Compound; Space group; System; Functional; Remark; Result
W2Mo3Ni; No. 8; -; MACE-MPA-0 (machine-learned potential); without LO-TO splitting; maximum zone-center phonon frequency (no LO-TO splitting) 182 1/cm
PdAu4; No. 71; -; EAM (force field); -; atomic volume 16.5 Å^3/atom
Mn2CrGeS6; No. 146; [0001] axis strained by +4.5%, remaining dimensions unchanged; r2SCAN; -; "density of electronic states g(E) within roughly 0.2 eV on either side of the Fermi level 0.190 states/eV per atom; degree of spin polarisation around E_F 63.42 %; maximum site-projected spin moment 3.650 Bohr magnetons"
Sr8Ir4CoPd3; No. 160; -; rMGGAC; -; calculated E_g 0.00 eV
Cs3FeO4; No. 139; -; HSE06; -; calculated E_g 1.00 eV
krypton; No. 225; -; HSE06+D3; -; atomic volume 54.6 Å^3/atom
HfTiRhCu3; No. 99; -; SevenNet-l3i5 (machine-learned potential); -; "C44 49.88 GPa; Poisson's ratio (Hill) 0.369"
La5Y3Sb8; R-3m; -; HSE06; -; calculated E_g 0.00 eV
NbMoCo10; No. 148; -; PBEsol; -; net spin moment 0.82 μB per atom
Ta4CoNi; Cccm; -; r2SCAN; -; E_f -0.21 eV per atom
IrMn3Ag2; No. 6; -; PET-OMat-S (machine-learned potential); doubtful; compression modulus 107 GPa
LuRuZn4; No. 216; -; HSE06; -; "isotropic shear modulus μ (Hill approximation) 71.48 GPa; E_Hill 178.9 GPa; C11 212.1 GPa; C12 73.87 GPa; C44 73.10 GPa; Poisson's ratio (Hill) 0.251"
BaMoH6; R-3m; -; LDA; -; "density of electronic states g(E) within roughly 0.2 eV on either side of the Fermi level 0.270 states/eV per atom; degree of spin polarisation around E_F -50.63 %; maximum site-projected spin moment 1.616 Bohr magnetons"
Co4Pd3Ru; No. 71; -; r2SCAN; doubtful: the average over energy may be far from the value at the Fermi level itself, and can even change the other way; density of electronic states g(E) within roughly 0.2 eV on either side of the Fermi level 0.681 states/eV per atom
IrIn6O12; No. 148; uniaxial [0001] strain of -0.5%; r2SCAN; -; calculated E_g 0.00 eV
H6SeSBr2; R3m; +0.5% biaxial strain in the (0001) plane; MACE-MPA-0+D3(BJ) (machine-learned potential); -; atomic volume 17.1 Å^3/atom